Computed values

At the PBEsol level, a Ni atom occupying a Mg lattice site in rock salt magnesium monoxide (1/27 substitution) shows a net spin magnetic moment per cell of 2 Bohr magnetons and a largest local magnetic moment (spin contribution) of 1.550 Bohr magnetons. According to r²SCAN+D3(BJ)-ATM, Sc substituting for Ca in rock-salt CaO (Fm-3m) (1 in 16) (remark: doubtful: the moment doesn't fit the electron count, so bands are partly filled on this k-mesh) has a net spin magnetic moment per cell of 0.778 Bohr magnetons and a largest local magnetic moment (spin contribution) of 0.145 Bohr magnetons. At the HSEsol level, Ti substituting for V in ZnVAlO4 (Imma) (1 in 4) shows a net spin magnetic moment per cell of 7 Bohr magnetons and a largest local magnetic moment (spin contribution) of 1.831 Bohr magnetons. At the r²SCAN+D3(BJ) level, a Sn atom occupying a Sb lattice site in Na2ScSbSe4 (P2/m, monoclinic) (1/4 substitution) (remark: doubtful) shows a net spin magnetic moment per cell of 0.334 Bohr magnetons and a largest local magnetic moment (spin contribution) of 0.066 Bohr magnetons. According to HSE06, a Br atom occupying a S lattice site (site 6 of 7) in a sheet of Hf5S7Se3 (1/14 substitution) (remark: doubtful) has a net spin magnetic moment per cell of 0.000 Bohr magnetons and a largest local magnetic moment (spin contribution) of 0.066 Bohr magnetons. At the r²SCAN+rVV10 level, a neutral Sc monovacancy (site 2 of 2) in Sc3GaAl2N6 (P-3m1, trigonal) (periodic cell with 48 atoms) (remark: doubtful: the moment doesn't fit the electron count, so bands are partly filled on this k-mesh) shows a net spin magnetic moment per cell of 2.33 Bohr magnetons and a largest local magnetic moment (spin contribution) of 0.213 Bohr magnetons. At the AM05 level, a neutral As vacancy (site 2 of 2) in Ga6P3As2Sb (Pm) (24-atom cell) (remark: doubtful) shows a net spin magnetic moment per cell of 0.381 Bohr magnetons and a largest local magnetic moment (spin contribution) of 0.039 Bohr magnetons. According to PBEsol, a Te atom occupying an I lattice site in bismuth selenide iodide (Pnma, orthorhombic) (1/8 substitution) has a net spin magnetic moment per cell of 0.998 Bohr magnetons and a largest local magnetic moment (spin contribution) of 0.336 Bohr magnetons. According to r²SCAN, a Bi atom occupying a Si lattice site in orthorhombic silicon(IV) sulfide (1/16 substitution) has a net spin magnetic moment per cell of 1 Bohr magnetons and a largest local magnetic moment (spin contribution) of 0.273 Bohr magnetons. At the r²SCAN level, a Sb atom occupying a Se lattice site in K2PbSSe (P-1, triclinic) (1/6 substitution) shows a net spin magnetic moment per cell of 1 Bohr magnetons and a largest local magnetic moment (spin contribution) of 0.374 Bohr magnetons. At the PBEsol level, a Re atom occupying a Zr lattice site (4-fold site) in Zr3GeO8 (I-42m, tetragonal) (1/12 substitution) shows a net spin magnetic moment per cell of 1 Bohr magnetons and a largest local magnetic moment (spin contribution) of 0.529 Bohr magnetons. At the r²SCAN+D4 level, a neutral Cl monovacancy (next to 3 Cd) in a sheet of MgCd2Cl6 (periodic cell with 27 atoms) shows a net spin magnetic moment per cell of 1 Bohr magnetons and a largest local magnetic moment (spin contribution) of 0.124 Bohr magnetons. According to r²SCAN, a neutral Sr monovacancy (site 1 of 2) in strontium orthogermanate (P2_1/m, monoclinic) (periodic cell with 28 atoms) has a net spin magnetic moment per cell of 2 Bohr magnetons and a largest local magnetic moment (spin contribution) of 0.508 Bohr magnetons. At the AM05 level, a neutral Ge vacancy in SnGe2SiO8 (Cmmm) (24-atom cell) shows a net spin magnetic moment per cell of 3.933 Bohr magnetons and a largest local magnetic moment (spin contribution) of 0.473 Bohr magnetons. At the PBEsol level, a Sb atom occupying a Bi lattice site in BiInMn2O6 (R3, rhombohedral) (1/4 substitution) (remark: doubtful: the moment doesn't fit the electron count, so bands are partly filled on this k-mesh) shows a net spin magnetic moment per cell of 33.87 Bohr magnetons and a largest local magnetic moment (spin contribution) of 3.924 Bohr magnetons. According to r²SCAN+rVV10, a Ni atom occupying a Ga lattice site in wolframite-type gallium orthotantalate (25% Ni substitution) has a net spin magnetic moment per cell of 3 Bohr magnetons and a largest local magnetic moment (spin contribution) of 2.020 Bohr magnetons. At the r²SCAN level, a neutral In monovacancy (next to 3 As and 1 S) in In5As3S3 (Pm, monoclinic) (periodic cell with 33 atoms) (remark: doubtful: the moment doesn't fit the electron count, so bands are partly filled on this k-mesh) shows a net spin magnetic moment per cell of 0.667 Bohr magnetons and a largest local magnetic moment (spin contribution) of 0.143 Bohr magnetons. According to OFR2, a Fe atom occupying a Zn lattice site (site 1 of 2) in Cd2Zn3Se5 (Cm, monoclinic) (1/9 substitution) has a net spin magnetic moment per cell of 4 Bohr magnetons and a largest local magnetic moment (spin contribution) of 3.337 Bohr magnetons. According to rev-vdW-DF2, a Zn atom occupying an Al lattice site in Mg2Al2Se5 (P-3m1, trigonal) (1/8 substitution) (remark: doubtful: the moment doesn't fit the electron count, so bands are partly filled on this k-mesh) has a net spin magnetic moment per cell of 0.554 Bohr magnetons and a largest local magnetic moment (spin contribution) of 0.085 Bohr magnetons. According to PBEsol, a neutral Y-on-I antisite (site 3 of 5) in Y6CoI10 (P-1, triclinic) (periodic cell with 34 atoms) has a net spin magnetic moment per cell of 0.000 Bohr magnetons and a largest local magnetic moment (spin contribution) of 0.027 Bohr magnetons. At the HLE16 level, Fe substituting for Mg in MgTa2O6 (P42/mnm) (1 in 4) shows a net spin magnetic moment per cell of 4 Bohr magnetons and a largest local magnetic moment (spin contribution) of 3.683 Bohr magnetons. At the PBEsol level, a Mn atom occupying a Rh lattice site in KRhSe2 (R3m, rhombohedral) (14.3% Mn substitution) shows a net spin magnetic moment per cell of 4 Bohr magnetons and a largest local magnetic moment (spin contribution) of 3.678 Bohr magnetons. According to r²SCAN, an Ir atom occupying a Pd lattice site in palladium(IV) fluoride (I4_1md, tetragonal) (1/8 substitution) has a net spin magnetic moment per cell of 1 Bohr magnetons and a largest local magnetic moment (spin contribution) of 0.624 Bohr magnetons. At the PBEsol+SOC level, a Fe atom occupying a Zn lattice site in KLiZnO2 (C2/m, monoclinic) (1/6 substitution) shows a net spin magnetic moment per cell of 4.013 Bohr magnetons, a largest local magnetic moment (spin contribution) of 3.345 Bohr magnetons and a magnitude of the largest atomic orbital magnetic moment of 0.129 Bohr magnetons.